An O vacancy holding one H (charge 0; as H on metal; the missing O was bonded to 2 In, 1 Ga and 1 Zn; nearest metals In at 1.6 Å, Ga at 2.3 Å, Zn at 2.3 Å, In at 2.4 Å and Ga at 3.4 Å) in amorphous InGaZnO4 cooled from the melt at 3 K/ps was studied in LAK on r2SCAN geometries (remark: not checked against measurements; a learned potential made the glass; it may ionize in a larger cell; this form is never the stable one in HSE06), where its root-mean-square width of the entire electron spin resonance spectrum arising from indium, gallium and hydrogen hyperfine interactions equals 797.1 mT, its residual In, Ga and H hyperfine-induced ESR width without the dominant nucleus (SD of the full spectrum about its centre) equals 11.5 mT and its spin participation ratio (as a fraction of a cell of about 170 atoms) equals 0.023.